Calculated properties

Crystal, Symmetry, Functional, Remark, Energy of mixing from Mn2B and Mn2C in the I4/mcm structure [meV/atom]
Mn8B3C, P422, PBEsol, doubtful: the cell and its end members may not have kept one structure, 4.828